Q: What does HSE06-D3(BJ)//r²SCAN+rVV10 give for the reaction Al-O-H* + GaMe3 → Al-O-GaMe2* + CH4 (next cycle's ligand exchange; following O-H* + AlMe3 → O-AlMe2* + CH4 and then O-AlMe2* + H2O → O-AlMe(OH)* + CH4 and then O-AlMe(OH)* + H2O → O-Al(OH)2* + CH4; the grafted Al is bonded to one O and one OH of the surface) on (101) face of α-cristobalite (SiO2) bearing 4.9 single silanols (≡Si–OH) per square nanometre (1.63 nm² surface cell) (remark: r2SCAN+rVV10 missed its lab check on barriers; the reference surface relaxed to a lower form; the starting fragment isn't quite the equation's)?
A: The intrinsic activation energy (adsorbed state to transition state) is 0.59 eV, the barrier height measured from the separated reactants is -0.49 eV and the ΔE‡_rev (adsorbed products → TS) is 1.66 eV.